Calculated properties

Cs<sub>2</sub>NiO<sub>2</sub> [I4/mmm, #139] | HSE06 | calculated band gap: 4.21 eV
LuZn<sub>2</sub> [Imma, #74] | r2SCAN | calculated band gap: 0.00 eV